ZrTiGe in P4/nmm
functional: r²SCAN
NN Ti–Ti separation: 2.71 Å
Ti–Ge nearest-neighbor distance: 2.72 Å
Zr–Ge nearest-neighbor distance: 2.81 Å

Rb₃MgCd₂Br₉ in P3̄m1
functional: HSE
calculated band-gap energy: 2.6 eV

Ca3Mg7Al2 in R-3m
functional: r²SCAN
width of the hyperbolic frequency range: 0.00 eV
avg. Im ε_inter for λ from 800 to 2500 nm: 55

TlLa₂FeO₆ in P2₁/c
functional: r2SCAN+U
mean atoms-in-molecules (AIM) basin volume for La: 18.1 Å^3
mean atoms-in-molecules (AIM) basin volume for Fe: 7.6 Å^3
mean atoms-in-molecules (AIM) basin volume for Tl: 14.9 Å^3
mean atoms-in-molecules (AIM) basin volume for O: 13.1 Å^3

K3LiPa3S8 in R-3m
functional: r2SCAN+rVV10
E_form: -1.7 eV/atom

Sb₄Se₃ in R3̄m
functional: HSE
calculated band-gap energy: 0.0 eV

LiCaCrF6 in P-31c
functional: r2SCAN+U
magnetic moment per atom: 0.3 μB per atom

LiBaGaSb₂ in I4̄m2
functional: r2SCAN+rVV10 shifted to the HSE06 gap
calculated absorption onset energy minus bandgap: 0.03 eV
lowest photon energy with direct absorption coefficient α_dir ≥ 10 μm⁻¹: 1.37 eV
589 nm absorption coefficient due to k-conserving transitions: 29 per μm
theoretical maximum power conversion efficiency of a 0.5 μm thick solar cell from direct absorption: 6.5 %

FeRh₂Pt in Pmm2
functional: r²SCAN
CIE 1976 lightness: 88
CIELAB a*: 1
yellowness (b*): 0.00
CIELAB chroma: 1

MnAg₂Zn₄ in Cmmm
functional: r²SCAN
Mn 3d PDOS per atom integrated over occupied states: 5.7
centroid of the occupied Mn 3d PDOS (E_F = 0): -3.18 eV
Ag 4d PDOS per atom integrated over occupied states: 9.9
centroid of the occupied Ag 4d PDOS (E_F = 0): -5.05 eV
Zn 3d PDOS per atom integrated over occupied states: 10
centroid of the occupied Zn 3d PDOS (E_F = 0): -7.83 eV

Ca₁₁SnSb₉ in Iba2
functional: r2SCAN+rVV10
N(E_F): 0.32 per eV per atom

CsKPtH2 in R3m
functional: r2SCAN+rVV10
electron mass m* in the basal (ab) plane: 0.82 mₑ
electron effective mass along c: 0.65 mₑ

KCd₂AtO₆ in R3
functional: r²SCAN
distance to the convex hull: 94 meV per atom
mass per unit volume: 6.25 g/cm³
ΔH_f (incl. SOC): -0.826 eV/atom

Na₅BiSe₄ in Immm
functional: r2SCAN+rVV10
effective hole mass parallel to a: 0.50 mₑ
effective hole mass parallel to b: 0.79 mₑ

Na₅Nb₂F₁₃ in C2/m
functional: HSE
largest unsigned sphere-projected magnetic moment among niobium sites: 0.51 μ_B

Eu₅Bi₃ in P6₃/mcm
functional: r2SCAN+rVV10
Eu 5d PDOS per atom integrated over occupied states: 1.4
Eu 4f PDOS per atom integrated over occupied states: 6.9
centroid of the occupied Eu 4f PDOS (E_F = 0): -0.32 eV
Bi 6s PDOS per atom integrated over occupied states: 1.5
centroid of the occupied Bi 6s PDOS (E_F = 0): -10.68 eV
Bi 6p PDOS per atom integrated over occupied states: 3.7